tetragonal Ru3WSi2 (space group P4/mmm, tetragonal), V_Ru⁰ (13-fold site), 24 atoms per supercell, pure elements as reference
functional: BLYP
remark: doubtful: it includes the strain energy of another functional's geometry
ΔEf: 1.39 eV

cubic Rh3Ir (111) (space group Pm-3m, cubic), d_slab = 10.9 Å
functional: r2SCAN
average DOS within approximately ±0.2 eV of the Fermi level: 1.421 states/eV per atom

tetragonal ZnRh3W2 (space group P4/mmm, tetragonal), Zn_Rh⁰ (next to 4 Rh, 4 W and 4 Zn), 24-atom supercell
functional: r2SCAN
average outward displacement of the defect's nearest neighbors: 0.024 Å
largest atomic shift in the host crystal: 0.038 Å

Au3Ag2 (space group P4/m), (110) surface, 13.5 Å film
functional: PBEsol
work function φ: 4.65 eV